Task: estimate the rVV10 result for V2PtS4Se2 (space group P3m1) (in the Sn2PtS4Se2 lattice).
Answer: mean density of states in a window of roughly ±0.2 eV centred on E_F 0.855 states/eV per atom, degree of spin polarisation around E_F 83.64 % and max. atomic spin moment m_s 1.396 Bohr magnetons

Q: What does LDA give for AgAl (space group P4/mmm)?
A: The (ρλ)_ab is 7.887 10⁻¹⁶ Ω m² and the ρλ product along [001] is 7.818 10⁻¹⁶ Ω m².